Calculated properties

(0001) face of wurtzite-structure ZnO after hydroxylation, carrying 5.6 OH bridges per nm², surface O atom (bonded to H and Zn, and to C of the adsorbate; donating an H bond to O; 0.7 Å above the adsorbate-free surface's top heavy atom) beside intact adsorbed C2H4, coverage 0.92 per nm²
functional: r²SCAN ΔSCF on r²SCAN+rVV10 geometries
remark: the slab has an unscreened polarization field; a bond of the surface opens
final-state contribution to the O 1s core-level shift relative to the substrate peak: 1.25 eV